DFT results

Task: estimate the r2SCAN+rVV10 result for AlInLi2Te4 (Pc, #7).
Answer: shear modulus 13 GPa and Young's modulus 33 GPa

Task: estimate the r2SCAN+rVV10 result for chalcopyrite GaInAs2.
Answer: shear modulus 37 GPa and Young's modulus 93 GPa

Task: estimate the r2SCAN+rVV10 result for K2CuBi (Cmcm).
Answer: shear modulus 8 GPa and Young's modulus 22 GPa

Task: estimate the r2SCAN result for Al7Co2Fe5 (Cmmm, #65).
Answer: shear modulus 98 GPa and Young's modulus 241 GPa

Task: estimate the r2SCAN result for Ca5Ru2N6 (C2/c).
Answer: shear modulus 48 GPa and Young's modulus 123 GPa

Task: estimate the r2SCAN result for Mn2GeO4 (I-42d, #122).
Answer: shear modulus 23 GPa and Young's modulus 65 GPa

Task: estimate the r2SCAN result for Zn2PdCo (P4/mmm, #123).
Answer: shear modulus 54 GPa and Young's modulus 145 GPa

Task: estimate the r2SCAN+rVV10 result for BaIn2Sb2 (R-3m).
Answer: shear modulus 23 GPa and Young's modulus 58 GPa

Q: What does r2SCAN+U give for Rh2FeCuO5 (P-6m2, #187)?
A: The shear modulus is 56 GPa and the Young's modulus is 154 GPa.

Task: estimate the r2SCAN result for OsYO4 (P2/c, #13).
Answer: shear modulus 57 GPa and Young's modulus 152 GPa

Q: What does r2SCAN give for NaBH4 (P42/nmc, #137)?
A: The shear modulus is 12 GPa and the Young's modulus is 31 GPa.

Task: estimate the r2SCAN result for AlZnCo6 (P4/mmm, #123).
Answer: shear modulus 91 GPa and Young's modulus 235 GPa

Q: What does r2SCAN give for Ga2Na2Te3 (C2/m, #12)?
A: The shear modulus is 16 GPa and the Young's modulus is 38 GPa.

Q: What does r2SCAN give for Ti2CO (R-3m, #166)?
A: The shear modulus is 147 GPa and the Young's modulus is 366 GPa.

Q: What does r2SCAN give for Mn3Sc2Ge (Ama2, #40)?
A: The shear modulus is 66 GPa and the Young's modulus is 152 GPa.

Q: What does r2SCAN give for OsTe2 (Pa-3, #205)?
A: The shear modulus is 98.2 GPa and the Young's modulus is 239 GPa.

Task: estimate the r2SCAN result for AlCo3Mn2 (P63/mmc, #194).
Answer: shear modulus 68 GPa and Young's modulus 176 GPa

Q: What does r2SCAN give for Mn3Ni2N (P4132)?
A: The shear modulus is 86 GPa and the Young's modulus is 217 GPa.

Q: What does PBEsol give for Ca2LuBe2Si3 (Cmcm)?
A: The shear modulus is 53.6 GPa and the Young's modulus is 127 GPa.

Q: What does r2SCAN give for MnW6Nb2 (P-3m1, #164)?
A: The shear modulus is 111 GPa and the Young's modulus is 288 GPa.

Q: What does r2SCAN+rVV10 give for OsTcTaGe (F-43m, #216)?
A: The shear modulus is 111 GPa and the Young's modulus is 295 GPa.

Task: estimate the r2SCAN result for Mg3CdS4 (P-43m).
Answer: shear modulus 20 GPa and Young's modulus 54 GPa

Task: estimate the r2SCAN result for Al2Cu7MnSi2 (P2/c, #13).
Answer: shear modulus 48 GPa and Young's modulus 128 GPa

Q: What does r2SCAN give for GaCoMn2 (Cmcm, #63)?
A: The shear modulus is 73 GPa and the Young's modulus is 181 GPa.